Calculated properties

r2SCAN run on trirutile VTa₂O₆, tungsten dopant on a tantalum site, substitution level 1/8 (remark: not the ground state) finished: substitution energy = 3.5 eV
r2SCAN+D3(BJ) run on CdHg3ZnS5 (space group Cm), Ag substituting for Hg (site 3 of 3), 1 in 9 finished: substitution energy = 0.8 eV